Simulation summary

GGA-PBEsol predicts that AuAg2 [C2/m, No. 12] has a wavenumber of the lowest-lying optical phonon at the Brillouin zone centre (negative if imaginary) of 52.85 cm^-1. r²SCAN predicts that Sr2CaIn3Bi6 [C2/m, No. 12] (+1.5% shear strain between [001] and [010]) has a wavenumber of the lowest-lying optical phonon at the Brillouin zone centre (negative if imaginary) of 15.05 cm^-1. PET-OMAD-S (machine-learned potential) predicts that Zr3CN2 [P-3m1, No. 164] has a wavenumber of the lowest-lying optical phonon at the Brillouin zone centre (negative if imaginary) of 137.1 cm^-1. GGA-PBEsol gives Cd2SnO4 [Pbam, No. 55] a wavenumber of the lowest-lying optical phonon at the Brillouin zone centre (negative if imaginary) of 73.86 cm^-1. r²SCAN gives LiVCoAl [F-43m] (-1.2% biaxial strain in the (001) plane) a wavenumber of the lowest-lying optical phonon at the Brillouin zone centre (negative if imaginary) of 241.4 cm^-1. GGA-PBEsol gives C49 HfGe2 a wavenumber of the lowest-lying optical phonon at the Brillouin zone centre (negative if imaginary) of 79.07 cm^-1. GGA-PBEsol gives InAl3N2As2 [P3m1, No. 156] (+3.6% shear strain between [1-100] and [11-20]) a wavenumber of the lowest-lying optical phonon at the Brillouin zone centre (negative if imaginary) of 49.87 cm^-1. PET-OMat-S (machine-learned potential) predicts that CoGa [P2_13, No. 198] has a wavenumber of the lowest-lying optical phonon at the Brillouin zone centre (negative if imaginary) of 95.20 cm^-1. DFT-LDA predicts that D022 VAl3 [I4/mmm] has a wavenumber of the lowest-lying optical phonon at the Brillouin zone centre (negative if imaginary) of 229.5 cm^-1. GGA-PBEsol predicts that Ti3Ag [Pm-3n, No. 223] (-3% biaxial strain in the (001) plane, other dimensions held) has a wavenumber of the lowest-lying optical phonon at the Brillouin zone centre (negative if imaginary) of 127.6 cm^-1. HSE gives HfThI8 [I-4m2] a wavenumber of the lowest-lying optical phonon at the Brillouin zone centre (negative if imaginary) of 15.80 cm^-1. r²SCAN predicts that Zr2Co2Au [Immm, No. 71] has a wavenumber of the lowest-lying optical phonon at the Brillouin zone centre (negative if imaginary) of 92.71 cm^-1.